tetragonal AuS2Tl (P4/mbm), (100) surface, 11.1 Å thick film by hybrid DFT (HSE06) → mean distance to the nearest neighbour 2.587 Å, distance between the film's outermost nuclei 9.691 Å, shortest distance between two atoms 2.350 Å